Computed values

HSE06-D3(BJ)//r2SCAN+rVV10 with a ωB97M-V cluster correction predicts that the etch step (*Si)2(*SiH)Si(NH2) + HCl(g) → (*Si)2SiCl(NH2) + *SiH2 (HCl breaking the Si-Si dimer bond) on Si(100)-2×1 with the dangling bond of every dimer atom saturated by one H (1.18 nm² cell) (remark: not checked against measurements; a proton is already shared or passed in the adsorbed state) has a reactant adsorption energy (negative if bound) of -0.57 eV.
PBEsol on r2SCAN+rVV10 geometries gives perovskite PbTiO3 with 2 Ti replaced by Zr in a supercell of 8 formula units (one quasi-random cell, stress-free, space group P4mm, pseudocubic axes a ≤ b ≤ c) (remark: not checked against measurements; functionals give different forms of the perovskite cell) an avg. Pb Born effective charge (BEC, aa component) of 3.75 e, a site-averaged b-axis Born effective charge of lead of 3.75 e, a site-averaged BEC of Pb along c of 3.25 e, an avg. Zr Born effective charge (BEC, aa component) of 6.08 e, a site-averaged b-axis Born effective charge of zirconium of 6.08 e and a site-averaged BEC of Zr along c of 5.89 e.
r2SCAN molecular dynamics gives one impact of a neutral 25 eV Kr atom on rearranged form of amorphous SiO2 with F (incident along the normal, aimed at a point 0.1 Å from the highest Si atom, on a line that passes 0.89 Å from F 0.8 Å above the top and 0.10 Å from Si 0.4 Å below the top, slab at 0 K, depths below the host's highest atom, negative above it) (remark: one trajectory, not a mean; a learned potential made the glass) a distance from the projectile to the nearest atom at 57.6 fs of 1.96 Å, a distance from the projectile to the nearest atom at 97.9 fs of 3.00 Å, a distance from the projectile to the nearest atom at 139.5 fs of 2.61 Å, a distance from the projectile to the nearest atom at 179.7 fs of 3.04 Å, a distance from the projectile to the nearest atom at 263.7 fs of 3.35 Å and a distance from the projectile to the nearest atom at 305.7 fs of 3.60 Å.
rev-vdW-DF2 predicts that Al(CH3CH(CH2)CH3)(acac) adsorbed on Al/Ru-terminated RuAl(110) (acac: acetylacetonate) has a net Bader charge of the adsorbate of -0.48 e, a ΔΦ_ads at an area of 1.77 nm² per adsorbate of -0.62 eV and a highest harmonic wavenumber of the adsorbate of 3063 cm-1.
r2SCAN on HSE06 geometries gives a substitutional gallium impurity at the germanium site next to a substitutional aluminum impurity at the germanium site (Ga_Ge–Al_Ge) in tetragonal GeO2 (charge -1, spin 1/2, about Cs symmetry, nucleus: O with 1 Ge at 1.95 Å, 1 Al at 1.98 Å and 1 Ga at 2.05 Å, with the most spin) (remark: in a test radical the isotropic part was over 25% off the all-electron value) an isotropic hyperfine parameter a for ¹⁷O of -70.6 MHz and an anisotropic ¹⁷O hyperfine coupling constant b (A∥ = a + 2b) of -89.2 MHz.
GGA-PBEsol predicts that Ba/Zr co-doped CaTiO3 perovskite (2 Ba replacing Ca and 2 Zr replacing Ti per 8 f.u.) (one quasi-random cell, stress-free) (remark: not checked against measurements; the perovskite cell's tilts and polarity may come from its cation order) has an energy of formation from the perovskites, 0.75 CaTiO3 + 0.25 BaZrO3 of 178.2 meV per formula unit.
a mean-field microkinetic model on optB88-vdW//rev-vdW-DF2 (worse than guessing on published processes) gives thermal ALD of MoSi2 on Si-terminated hexagonal MoSi2(10-11) from MoCl4, then SiH4 (doses: 10 Pa for 2 s then 100 Pa for 10 s, with 5 s purges) (remark: this model missed its lab check; some by-products' volatility is assumed; saturation is unsure, as dense layers rebuild the surface; no growth of MoSi2; that may be false, as this functional puts deposition too far uphill) a net Mo deposition per ALD cycle at 100 °C of 0.00 atoms/nm² and a net Si deposition per ALD cycle at 100 °C of -0.0092 atoms/nm².
binary-encounter-Bethe (BEB) theory on Hartree-Fock orbitals with an ωB97M-V threshold predicts that gaseous NiH(dmamp) (name: (1-dimethylamino-2-methyl-2-propoxo)hydridonickel) (remark: not checked against measurements; its ionization threshold is unsure) has an electron collisional ionisation rate coefficient in a Maxwellian plasma with kT_e = 2 eV of 4e-16 m³/s, an electron collisional ionisation rate coefficient in a Maxwellian plasma with kT_e = 3 eV of 3.3e-15 m³/s, an electron collisional ionisation rate coefficient in a Maxwellian plasma with kT_e = 5 eV of 2.2e-14 m³/s and an electron collisional ionisation rate coefficient in a Maxwellian plasma with kT_e = 10 eV of 1.3e-13 m³/s.